Simulation summary

An O atom (bonded to 1 Ga and 3 Zn; 2.86 Å from the defect) at an O vacancy (charge 0; the missing O was bonded to 1 Ga and 2 Zn; nearest metals Ga at 1.5 Å, Zn at 1.5 Å, Zn at 1.9 Å, Ga at 3.0 Å and Zn at 3.3 Å) in a-GaZnO (Ga:Zn = 1:2) was studied in HSE06 on r2SCAN geometries (remark: such values missed their lab check; a learned potential made the glass), where its ¹⁷O QCC (C_Q) equals -2.17 MHz.
Within LAK on r2SCAN geometries, an O atom (bonded to 3 In and 1 Ga; 3.55 Å from the defect) at interstitial H (charge +1; as a hydroxyl; nearest metals In at 2.5 Å, Zn at 2.6 Å, In at 2.6 Å, Zn at 2.7 Å and Zn at 2.8 Å) in amorphous indium gallium zinc oxide with an atomic ratio of In:Ga:Zn = 2:1:3 (remark: such values missed their lab check; a learned potential made the glass) is found to have a ¹⁷O QCC (C_Q) of 2.57 MHz.
Within DFT-r2SCAN, an O atom (bonded to 2 In and 2 Zn; 3.41 Å from the defect) at an O vacancy with one H 2.4 Å away (charge -1; as H on metal; the missing O was bonded to 2 In and 2 Zn; the metals nearest to the vacant site are In at 1.8 Å, Zn at 2.2 Å, In at 2.4 Å, Zn at 2.4 Å and Zn at 3.5 Å) in amorphous In-Zn oxide (In:Zn = 1:2) (remark: such values missed their lab check; a learned potential made the glass; it may ionize in a larger cell; metals trap two of the electrons, and in HSE06 such forms are almost never as stable as charge +1) is found to have a ¹⁷O QCC (C_Q) of 2.37 MHz and an electric field gradient asymmetry parameter of 0.86.
An O atom (bonded to 3 Ga; 2.77 Å from the defect) (the lower in coupling of 2 such) at an O vacancy with one H 2.9 Å away (charge -1; as H on metal; the missing O was bonded to 4 Ga; the metals nearest to the vacant site are Ga at 1.4 Å, Ga at 1.5 Å, Ga at 2.4 Å, Ga at 3.5 Å and Ga at 3.8 Å) in a-InGaO (In:Ga = 1:5) was studied in HSE06 on r2SCAN geometries (remark: such values missed their lab check; a learned potential made the glass; metals trap two of the electrons, and in HSE06 such forms are almost never as stable as charge +1), where its ¹⁷O QCC (C_Q) equals 4.70 MHz.
Within DFT-r2SCAN, an O atom (bonded to 1 In, 1 Ga and 1 Zn at 1.82 to 2.10 Å) in amorphous indium gallium zinc oxide with an atomic ratio of In:Ga:Zn = 4:1:1 (no defects, quench #7) (remark: such values missed their lab check; a learned potential made the glass) is found to have a ¹⁷O QCC (C_Q) of 5.56 MHz and an electric field gradient asymmetry parameter of 0.50.
An O atom (bonded to 2 Ga at 1.77 to 1.79 Å) in amorphous-phase Ga₂O₃ (no defects, quench #7) was studied in DFT-r2SCAN (remark: such values missed their lab check; a learned potential made the glass), where its ¹⁷O QCC (C_Q) equals -6.46 MHz and its electric field gradient asymmetry parameter equals 0.13.
An O atom (bonded to 3 In at 2.02 to 2.26 Å) in a-InGaO (In:Ga = 3:1) (no defects, quench #6) was studied in HSE06 on r2SCAN geometries (remark: such values missed their lab check; a learned potential made the glass), where its ¹⁷O QCC (C_Q) equals 5.63 MHz.
Within DFT-r2SCAN, an O atom (bonded to 1 In and 2 Ga at 1.83 to 2.17 Å) in a-InGaO (In:Ga = 2:1) (no defects, quench #8) (remark: such values missed their lab check; a learned potential made the glass) is found to have a ¹⁷O QCC (C_Q) of 6.26 MHz and an electric field gradient asymmetry parameter of 0.08.
An O atom (bonded to 1 In and 3 Zn; 3.04 Å from the defect) at an O vacancy (charge +2; the missing O was bonded to 2 In and 2 Zn; nearest metals Zn at 2.1 Å, Zn at 2.2 Å, In at 2.3 Å, In at 2.8 Å and In at 3.3 Å) in amorphous In-Zn oxide (In:Zn = 1:1) was studied in LAK on r2SCAN geometries (remark: such values missed their lab check; a learned potential made the glass), where its ¹⁷O QCC (C_Q) equals -2.43 MHz.
An O atom (bonded to 2 In and 2 Zn; 3.15 Å from the defect) (the higher in coupling of 2 such) at an O vacancy holding one H (charge -1; as H on metal; the missing O was bonded to 2 In and 1 Zn; nearest metals Zn at 1.9 Å, In at 2.1 Å, In at 2.2 Å, Zn at 2.6 Å and Zn at 2.9 Å) in a-InZnO (In:Zn = 1:3) was studied in LAK on r2SCAN geometries (remark: such values missed their lab check; a learned potential made the glass; it may ionize in a larger cell; metals trap two of the electrons, and in HSE06 such forms are almost never as stable as charge +1), where its ¹⁷O QCC (C_Q) equals 3.59 MHz.
An O atom (bonded to 2 Ga; 1.59 Å from the defect) at interstitial H (charge -1; as a hydroxyl; nearest metals Zn at 2.5 Å, Ga at 2.5 Å, Zn at 2.5 Å, Ga at 2.6 Å and Ga at 3.0 Å) in a-GaZnO (Ga:Zn = 1:1) was studied in DFT-r2SCAN (remark: such values missed their lab check; a learned potential made the glass; metals trap two of the electrons; includes a lasting rearrangement of the glass), where its ¹⁷O QCC (C_Q) equals -5.30 MHz and its electric field gradient asymmetry parameter equals 0.88.
Within DFT-r2SCAN, an O atom (bonded to 1 In and 2 Ga; 3.50 Å from the defect) at an O vacancy (charge +2; the missing O was bonded to 1 Ga and 2 Zn; nearest metals Ga at 2.2 Å, Zn at 2.4 Å, Zn at 2.6 Å, Ga at 3.2 Å and Ga at 3.5 Å) in amorphous indium gallium zinc oxide with an atomic ratio of In:Ga:Zn = 1:4:1 (remark: such values missed their lab check; a learned potential made the glass; includes a lasting rearrangement of the glass) is found to have a ¹⁷O QCC (C_Q) of 5.09 MHz and an electric field gradient asymmetry parameter of 0.24.
An O atom (neighbours Zn at 1.93 Å (which has 4 O), Ga at 1.96 Å (4 O), In at 2.14 Å (5 O), In at 2.58 Å (6 O); 2.04 Å from the defect) at an O vacancy with one H 3.9 Å away (charge -1; as H on metal; the missing O was bonded to 1 In, 2 Ga and 1 Zn; the metals nearest to the vacant site are Ga at 1.8 Å, In at 2.0 Å, In at 2.2 Å, Zn at 2.5 Å and In at 3.2 Å) in amorphous indium gallium zinc oxide with an atomic ratio of In:Ga:Zn = 1:2:1 was studied in DFT-r2SCAN (remark: such values missed their lab check; a learned potential made the glass; the structure isn't a minimum in HSE06; metals trap two of the electrons, and in HSE06 such forms are almost never as stable as charge +1), where its ¹⁷O QCC (C_Q) equals 3.63 MHz and its electric field gradient asymmetry parameter equals 0.62.
Within HSE06 on r2SCAN geometries, an O atom (bonded to 1 In and 3 Zn; 3.93 Å from the defect) at an O vacancy holding one H (charge -1; as H on metal; the missing O was bonded to 2 In and 2 Zn; nearest metals Zn at 1.8 Å, Zn at 2.0 Å, In at 2.3 Å, In at 2.7 Å and Zn at 3.4 Å) in a-InZnO (In:Zn = 1:5) (remark: such values missed their lab check; a learned potential made the glass; it may ionize in a larger cell; metals trap two of the electrons, and in HSE06 such forms are almost never as stable as charge +1) is found to have a ¹⁷O QCC (C_Q) of 1.42 MHz.
An O atom (bonded to 2 Ga and 1 Zn; 3.02 Å from the defect) at an O vacancy with one H 4.1 Å away (charge -1; as H on metal; the missing O was bonded to 2 Ga and 1 Zn; the metals nearest to the vacant site are Zn at 1.3 Å, Ga at 1.4 Å, Ga at 2.5 Å, Ga at 3.3 Å and Ga at 3.7 Å) in a-GaZnO (Ga:Zn = 2:1) was studied in DFT-r2SCAN (remark: such values missed their lab check; a learned potential made the glass; metals trap two of the electrons; includes a lasting rearrangement of the glass), where its ¹⁷O QCC (C_Q) equals 5.62 MHz and its electric field gradient asymmetry parameter equals 0.41.
An O atom (bonded to 1 In and 2 Zn; 3.94 Å from the defect) at interstitial H (charge -1; as H on metal; nearest metals Zn at 1.6 Å, In at 2.3 Å, In at 2.6 Å, Zn at 3.7 Å and Ga at 3.7 Å) in amorphous indium gallium zinc oxide with an atomic ratio of In:Ga:Zn = 3:1:1 was studied in LAK on r2SCAN geometries (remark: such values missed their lab check; a learned potential made the glass; usually not the lowest form at this charge; includes a lasting rearrangement of the glass), where its ¹⁷O QCC (C_Q) equals 3.90 MHz.
Within HSE06 on r2SCAN geometries, an O atom (bonded to 2 In and 2 Zn; 3.46 Å from the defect) at an O vacancy (charge +2; the missing O was bonded to 1 In, 1 Ga and 1 Zn; nearest metals Ga at 1.8 Å, Zn at 2.1 Å, In at 2.4 Å, Zn at 3.3 Å and In at 3.4 Å) in amorphous In-Ga-Zn oxide (In:Ga:Zn = 5:1:3) (remark: such values missed their lab check; a learned potential made the glass) is found to have a ¹⁷O QCC (C_Q) of 1.60 MHz.
Within HSE06 on r2SCAN geometries, an O atom (bonded to 3 In and 1 Ga; 2.65 Å from the defect) at interstitial H (charge +1; as a hydroxyl; nearest metals Ga at 2.4 Å, In at 2.5 Å, In at 2.8 Å, In at 2.9 Å and In at 3.0 Å) in amorphous In-Ga-Zn oxide (In:Ga:Zn = 3:2:1) (remark: such values missed their lab check; a learned potential made the glass) is found to have a ¹⁷O QCC (C_Q) of -2.91 MHz.
Within DFT-r2SCAN, an O atom (bonded to 1 In and 3 Ga; 2.83 Å from the defect) at an O vacancy holding one H (charge +1; as H on metal; the missing O was bonded to 2 In and 1 Ga; nearest metals Ga at 1.9 Å, In at 2.7 Å, Ga at 3.0 Å, Ga at 3.2 Å and In at 3.2 Å) in a-InGaO (In:Ga = 1:2) (remark: such values missed their lab check; a learned potential made the glass) is found to have a ¹⁷O QCC (C_Q) of -2.08 MHz and an electric field gradient asymmetry parameter of 0.32.
Within DFT-r2SCAN, an O atom (bonded to 2 In and 1 Ga; to 2 In and 2 Ga without the defect; 2.75 Å from the defect) at an O vacancy holding one H (charge +1; as H on metal; the missing O was bonded to 3 In and 1 Ga; nearest metals In at 2.0 Å, In at 2.1 Å, Ga at 2.4 Å, In at 2.6 Å and In at 3.8 Å) in a-InGaO (In:Ga = 1:1) (remark: such values missed their lab check; a learned potential made the glass) is found to have a ¹⁷O QCC (C_Q) of 5.65 MHz and an electric field gradient asymmetry parameter of 0.65.
Within LAK on r2SCAN geometries, an O atom (bonded to 4 Zn; 3.07 Å from the defect) at an O vacancy holding one H (charge -1; as H on metal; the missing O was bonded to 1 Ga and 2 Zn; nearest metals Zn at 1.4 Å, Ga at 1.8 Å, Zn at 2.0 Å, Zn at 3.4 Å and In at 3.6 Å) in amorphous indium gallium zinc oxide with an atomic ratio of In:Ga:Zn = 1:1:4 (remark: such values missed their lab check; a learned potential made the glass; it may ionize in a larger cell; metals trap two of the electrons, and in HSE06 such forms are almost never as stable as charge +1) is found to have a ¹⁷O QCC (C_Q) of 2.18 MHz.
Within DFT-r2SCAN, an O atom (bonded to 4 Zn; 2.69 Å from the defect) at an O vacancy holding one H (charge +1; as H on metal; the missing O was bonded to 5 Zn; nearest metals Zn at 2.1 Å, Zn at 2.1 Å, Zn at 2.4 Å, Zn at 2.4 Å and Zn at 2.8 Å) in amorphous Ga-Zn oxide (Ga:Zn = 1:5) (remark: such values missed their lab check; a learned potential made the glass) is found to have a ¹⁷O QCC (C_Q) of -3.13 MHz and an electric field gradient asymmetry parameter of 0.65.
Within DFT-r2SCAN, an O atom (bonded to 1 In, 2 Ga and 1 Zn; 3.27 Å from the defect) at an O vacancy holding one H (charge -1; as H on metal; the missing O was bonded to 1 In, 1 Ga and 2 Zn; nearest metals Zn at 1.3 Å, Ga at 1.9 Å, Zn at 1.9 Å, In at 2.6 Å and Ga at 3.2 Å) in amorphous InGaZnO4 (cooled at 3 K/ps) (remark: such values missed their lab check; a learned potential made the glass; it may ionize in a larger cell; metals trap two of the electrons, and in HSE06 such forms are almost never as stable as charge +1) is found to have a ¹⁷O QCC (C_Q) of -1.75 MHz and an electric field gradient asymmetry parameter of 0.83.
An O atom (bonded to 1 Ga and 2 Zn; 3.91 Å from the defect) at interstitial H (charge -1; as a hydroxyl; nearest metals Zn at 2.6 Å, Zn at 2.6 Å, Zn at 2.6 Å, Ga at 2.6 Å and Zn at 2.8 Å) in amorphous indium gallium zinc oxide with an atomic ratio of In:Ga:Zn = 1:3:6 was studied in DFT-r2SCAN (remark: such values missed their lab check; a learned potential made the glass; it may ionize in a larger cell; metals trap two of the electrons, and in HSE06 such forms are almost never as stable as charge +1; includes a lasting rearrangement of the glass), where its ¹⁷O QCC (C_Q) equals 4.65 MHz and its electric field gradient asymmetry parameter equals 0.39.
An O atom (bonded to 2 Ga and 1 Zn; 3.64 Å from the defect) at an O vacancy (charge +2; the missing O was bonded to 3 Ga; nearest metals Ga at 1.6 Å, Ga at 2.2 Å, Ga at 2.6 Å, Ga at 3.3 Å and Ga at 3.4 Å) in a-GaZnO (Ga:Zn = 5:1) was studied in HSE06 on r2SCAN geometries (remark: such values missed their lab check; a learned potential made the glass; includes a lasting rearrangement of the glass), where its ¹⁷O QCC (C_Q) equals 5.15 MHz.
Within LAK on r2SCAN geometries, an O atom (bonded to 1 In, 1 Ga and 2 Zn; 2.30 Å from the defect) at interstitial H (charge -1; as a hydroxyl; nearest metals Zn at 2.4 Å, Zn at 2.4 Å, Zn at 2.4 Å, Ga at 2.6 Å and In at 2.7 Å) in amorphous indium gallium zinc oxide with an atomic ratio of In:Ga:Zn = 5:1:6 (remark: such values missed their lab check; a learned potential made the glass; it may ionize in a larger cell; metals trap two of the electrons, and in HSE06 such forms are almost never as stable as charge +1; includes a lasting rearrangement of the glass) is found to have a ¹⁷O QCC (C_Q) of -1.94 MHz.
Within HSE06 on r2SCAN geometries, an O atom (of a hydroxyl; neighbours In at 2.19 Å (which has 5 O), In at 2.31 Å (6 O), In at 2.47 Å (5 O); H at 0.974 Å; 0.97 Å from the defect) at interstitial H (charge +1; as a hydroxyl; nearest metals In at 2.6 Å, In at 2.7 Å, In at 3.1 Å, In at 3.3 Å and In at 3.4 Å) in amorphous-phase In₂O₃ (remark: such values missed their lab check; a learned potential made the glass; includes a lasting rearrangement of the glass) is found to have a ¹⁷O QCC (C_Q) of -5.99 MHz and an electric field gradient asymmetry parameter of 0.64.
Within LAK on r2SCAN geometries, an O atom (bonded to 4 In; 2.91 Å from the defect) at an O vacancy (charge +2; the missing O was bonded to 3 In; nearest metals In at 2.0 Å, In at 2.3 Å, Zn at 3.3 Å, In at 3.3 Å and In at 3.6 Å) in amorphous In-Zn oxide (In:Zn = 2:1) (remark: such values missed their lab check; a learned potential made the glass; the structure isn't a minimum in HSE06; includes a lasting rearrangement of the glass) is found to have a ¹⁷O QCC (C_Q) of 1.99 MHz.
An O atom (bonded to 3 In and 1 Zn; 3.76 Å from the defect) at an O vacancy holding two H (charge 0; as two H on metals; the missing O was bonded to 3 In; nearest metals In at 1.8 Å, In at 2.3 Å, In at 2.4 Å, In at 3.1 Å and In at 3.3 Å) in amorphous In-Zn oxide (In:Zn = 5:1) was studied in LAK on r2SCAN geometries (remark: such values missed their lab check; a learned potential made the glass), where its ¹⁷O QCC (C_Q) equals -3.73 MHz.
An O atom (bonded to 2 Ga and 1 Zn at 1.79 to 1.95 Å) in amorphous indium gallium zinc oxide with an atomic ratio of In:Ga:Zn = 2:3:1 (no defects, quench #8) was studied in HSE06 on r2SCAN geometries (remark: such values missed their lab check; a learned potential made the glass), where its ¹⁷O QCC (C_Q) equals 5.14 MHz.
An O atom (bonded to 1 In, 1 Ga and 2 Zn at 1.86 to 2.20 Å) in amorphous indium gallium zinc oxide with an atomic ratio of In:Ga:Zn = 1:3:2 (no defects, quench #6) was studied in HSE06 on r2SCAN geometries (remark: such values missed their lab check; a learned potential made the glass), where its ¹⁷O QCC (C_Q) equals 4.50 MHz.